Cs2LiCrF6 (P-3m1): theory against experiment

Lattice constant c: calculated: PBEsol 5.064 Å; PBE+U 5.194 Å | expt.: 5.106 Å (2L elpasolite, Cs2LiGaF6 type)
Lattice constant a: calculated: PBE+U 6.361 Å; PBEsol 6.165 Å | expt.: 6.248 Å (2L elpasolite, Cs2LiGaF6 type)